First-principles data

1. (101) face of α-cristobalite (SiO2) bearing 4.9 silicon–hydrogen bonds per square nanometer, (dimethylamino)trimethylsilane adsorbed, at a gas pressure of 10 Pa, in a 1.63 nm² simulation cell: transition-state theory on r2SCAN+rVV10 (remark: not checked against measurements) log10 θ_mol,eq (fractional, non-reactive) at 250 °C -9.6